DFT results

| Compound | Space group | Case | Functional | Remark | Result |
|---|---|---|---|---|---|
| bare cubic TaN(100), distorted | - | F atom (bonded to Ta of the surface; F-surface Ta 1.91 Å; one of 3 alike) of reacted hexafluorobutadiene (split into C4F2 (on N and Ta) and 4 × F (on Ta)), coverage 0.65 per nm² | RPBE ΔSCF on r2SCAN+rVV10 geometries | not checked against measurements; the thin slab distorts; the surface is metastable, as it has a lower form; the slab is probably too thin, so it may be 0.4 eV off; other products may be lower | core-level F 1s binding-energy shift (relative to F bonded to C in gaseous C4F6, 1.31 Å from its heavy neighbour, after adding the adsorbate-free surface's work function) -7.26 eV |
| monoclinic HfO2 | P21/c | vanadium (V, which isn't a vacancy) on Hf's site | HSE06 | this method missed its lab check on levels | zero phonon line (electron capture at charge 0) 3.25 eV; relaxation energy (electron capture at charge 0) 1.13 eV; mean phonon energy (electron capture at charge 0) 80 meV; lower bound on the Huang Rhys factor (electron capture at charge 0) 14.3; classical barrier to nonradiative capture (electron capture at charge 0) 0.98 eV; emission peak if radiative (electron capture at charge 0) 2.11 eV |
| interstitial H in amorphous InGaZnO4 (cooled at 3 K/ps) | - | mean over 3 sites with 1 In + 1 Ga + 1 Zn around the hydroxyl's O, Fermi level at the conduction band minimum, against ½H2 | HSE06 | a learned potential made the glass; not checked against measurements | formation energy (charge +1) -0.64 eV |
| gas-phase dissociation AlCl2(OiPr)⁺ → AlCl(OiPr) + Cl⁺ | - | - | ωB97M-V//ωB97X-D3(BJ) | not checked against measurements | dissociation energy at 0 K 8.30 eV |
| amorphous In-Zn oxide (In:Zn = 1:5) | - | In atom (bonded to 6 O at 2.12 to 2.27 Å), defect-free, quenched sample 2 | r2SCAN | such values missed their lab check, which had only other elements; a learned potential made the glass | quadrupole coupling C_Q of ¹¹⁵In 90 MHz; field-gradient asymmetry η 0.57 |
| amorphous indium gallium zinc oxide with In:Ga:Zn = 5:1:3 | - | - | r2SCAN | a learned potential made the glass | share of O atoms with coordination number 3 29 %; share of O atoms with coordination number 4 69 %; share of O atoms with coordination number 5 1 % |
| AlSb | F-43m | interstitial Cr, in the growth that favours it most, with chemical potentials relative to the elements of -0.13 eV for Cr | r2SCAN+rVV10 with HSE06 band edges | a lower state may be missing; the defect may not keep this charge in a larger cell; not checked against measurements | formation energy with Fermi level at valence band top (charge +3) 1.71 eV; formation energy with Fermi level at valence band top (charge -2) 6.29 eV |
| diamond cubic silicon | - | C in an interstitial position adjacent to Ge on a lattice site, charge +1, spin 1/2, about Cs symmetry, nucleus: Ge with 4 Si at 2.41 to 2.50 Å, part of the defect, 3.81 Å from the atom with the most spin | r2SCAN on HSE06 geometries | sensitive to the k-mesh; the isotropic part lacks core polarization | isotropic ⁷³Ge hyperfine coupling a 1.02 MHz; axial ⁷³Ge hyperfine coupling b (A∥ = a + 2b) -0.05 MHz |
| a single Ru adatom on W(110) with Co in a quarter of its top layer | - | - | PBEsol | the added element's arrangement is assumed | distance to the nearest W atom (at the easiest hop's saddle) 2.29 Å; height above the clean surface's outermost atom (at the easiest hop's saddle) 1.84 Å; Bader charge (at the easiest hop's saddle) -0.47 e; magnitude of its Hirshfeld spin moment (at the easiest hop's saddle) 0.05 μB |
| Cu2 cluster adsorbed on clean RuO2(110) | - | lowest-energy flat-lying configuration | PBEsol | the slab's magnetism may be an artefact | shortest Cu-Cu distance within the cluster 2.36 Å; shortest distance to a surface O atom 1.90 Å; net Bader charge on the cluster 0.72 e; net Hirshfeld spin moment on the cluster 0.0 μB; adhesion energy against the free cluster frozen in this shape (positive if bound) 4.07 eV |
| [Zr(C2H3O2)(OH)4(H2O)]⁻ anion in water | - | octahedral, singlet, ligand bound by 1 carboxyl O; ligand, in any protonation state: acetate | B3LYP-D4/C-PCM with 12 explicit outer waters | - | mean bond length from Zr to the ligand's carboxyl O 2.181 Å; mean bond length from Zr to hydroxide 2.062 Å; mean bond length from Zr to water 2.393 Å; number of hydrogen bonds donated to the outer waters 5; number of hydrogen bonds accepted from the outer waters 9 |
| a-InGaZnO (In:Ga:Zn = 4:2:3) | - | O atom (neighbours Ga at 1.94 Å (which has 4 O), In at 2.14 Å (5 O), In at 2.16 Å (6 O), In at 2.25 Å (6 O); 3.78 Å from the defect) at interstitial H (charge -1; as H on metal; nearest metals In at 1.9 Å, Ga at 2.0 Å, Ga at 2.1 Å, Ga at 2.8 Å and Zn at 3.4 Å) | HSE06 on r2SCAN geometries | such values missed their lab check; a learned potential made the glass; usually not the lowest form at this charge | quadrupole coupling C_Q of ¹⁷O 3.73 MHz; field-gradient asymmetry η 0.17 |
| gas-phase dissociation Co(CO)2(NO)(CNMe) → Co(CO)2(CNMe) + NO | - | CNMe: methyl isocyanide | B2GP-PLYP-D3(BJ)//ωB97X-D3(BJ) | not checked against measurements; spin-contaminated | bond dissociation energy at 0 K 1.94 eV |
| clean (110) facet of Mo | - | reaction Hf(NMe2)4 → C8H23HfN4* + H* (by C-H scission; Hf(NMe2)4 = tetrakis(dimethylamido)hafnium) at a full inhibitor layer of butylphosphonic acid (bound by BuPO3H2 → PC4H10O3* + ½ H2; 5.9 per nm²), less one molecule per cell,, 1.54 nm² supercell, gas pressure 10 Pa | transition-state theory on rev-vdW-DF2//r2SCAN+rVV10 | not checked against measurements; a structure isn't fully relaxed; from a constrained structure, not a true saddle; the inhibitors move aside, over an unknown barrier; the reference layer relaxed to a lower form; with estimated vibrations | log10 of the rate constant of the reaction from the adsorbed state in s⁻¹ (250 °C) -61.7 |
| gaseous Co(SiCl3)(CO)4 | - | name: tetracarbonyl(trichlorosilyl)cobalt | ωB97M-V without VV10//ωB97X-D3(BJ) | not checked against measurements | mean static electronic polarizability 22.1 Å³ |
| Zn-doped tetragonal (P42/nmc) Hf0.5Zr0.5O2 with Zn on 3.12% of cation sites and compensating vacancies on 1.56% of O sites | - | coherent with the (001) plane of the polar phase at +2% biaxial strain, in its own most stable orientation, one SQS supercell (Zr16Hf15ZnO63) | r2SCAN+rVV10 | this method missed its lab check; the tetragonal cell is distorted, and is tetragonal only on average; linear only in small fields; functionals disagree widely | mean static permittivity (at fixed strain) 81.7; static permittivity normal to the film (at fixed strain, with its fourfold axis in the film's plane) 63.6; lowest principal static permittivity (at fixed strain) 18.9; middle principal static permittivity (at fixed strain) 59.6; highest principal static permittivity (at fixed strain) 166.7 |